Computed values

BeMgSi2(110) (No. 137) was studied in r²SCAN, where its surface energy equals 0.70 J m⁻².
The (011) surface of LaMoN3 (Ama2) was studied in r²SCAN, where its surface energy equals 0.71 J m⁻².
Mn3Si(30-31) (No. 194) was studied in r²SCAN, where its surface energy equals 1.74 J m⁻².
Within r²SCAN+rVV10, SnCa2S4(001) (No. 12) (remark: perhaps lowered by a distortion) is found to have a surface energy of 0.28 J m⁻².
Within r²SCAN, the (001) surface of LiBe4H4(BH4)5 (P-4) is found to have a surface energy of 0.06 J m⁻².
GaMn3V2(0001) (No. 164) was studied in r²SCAN, where its surface energy equals 2.06 J m⁻².
Tc2BiKO6(210) (No. 31) was studied in r²SCAN+rVV10 (remark: perhaps lowered by a distortion), where its surface energy equals 1.28 J m⁻².
The (10-10) surface of Ti2Cr2AlC3 (P63/mmc) was studied in GGA-PBEsol, where its surface energy equals 2.16 J m⁻².
Ag3Cl2F(001) (No. 139) was studied in r²SCAN, where its surface energy equals 0.08 J m⁻².
Within r²SCAN, Al3CuMn8B8(110) (No. 10) is found to have a surface energy of 2.08 J m⁻².
The (11-23) surface of Sc3RhO6 (R-3) was studied in r²SCAN+rVV10 (remark: may be polar), where its surface energy equals 1.84 J m⁻².
Within r²SCAN+rVV10, the (100) surface of Cs4K4CrO5(N3)3F (P1) (no spin) (remark: perhaps lowered by a distortion) is found to have a surface energy of 0.30 J m⁻².
Within r²SCAN, the (111) surface of ZnGe2(NH3)2(CH3)2SeS3 (P1) is found to have a surface energy of 0.14 J m⁻².
Within r²SCAN, CrZn2N3(110) (No. 36) is found to have a surface energy of 1.59 J m⁻².
Within r²SCAN, CuNiNb6(321) (No. 200) is found to have a surface energy of 2.44 J m⁻².
Within r²SCAN, B2 CoFe(210) is found to have a surface energy of 2.94 J m⁻².
GaFe5Mn2N8(103) (No. 139) was studied in r²SCAN, where its surface energy equals 1.61 J m⁻².
Within r²SCAN+rVV10, the (100) surface of BaSr3Ag4Bi4 (C2/m) is found to have a surface energy of 0.82 J m⁻².
The (111) surface of Cu2AuAsS4 (I-42m) was studied in r²SCAN+rVV10, where its surface energy equals 0.43 J m⁻².
TiInPbS4(101) (No. 62) was studied in r²SCAN, where its surface energy equals 0.37 J m⁻².
The (10-11) surface of γ-In2Se3 (P61) was studied in r²SCAN+rVV10, where its surface energy equals 0.47 J m⁻².
Within r²SCAN, the (10-11) surface of CaAlSi4N7 (P63mc) is found to have a surface energy of 2.33 J m⁻².
The (021) surface of Nb3Mn3ZnSi2 (Pnma) was studied in r²SCAN, where its surface energy equals 2.35 J m⁻².
The (111) surface of CsAgI2 (C2/c) was studied in r²SCAN (remark: perhaps lowered by a distortion), where its surface energy equals 0.12 J m⁻².